Computed values

r²SCAN+rVV10 predicts that WS2 on HgI2 has an interlayer binding energy of 11.4 meV/Å², a d_int of 3.54 Å and an interface dipole of 0.00117 eV.